Sc2CCl2 (R-3m): theory against experiment

Lattice constant c. Calculations give 26.48 Å with r2SCAN+D3(BJ). Measurements give 26.604 Å (3R).

Lattice constant a. Calculations give 3.424 Å with r2SCAN+D3(BJ). In the lab it is 3.435 Å (3R).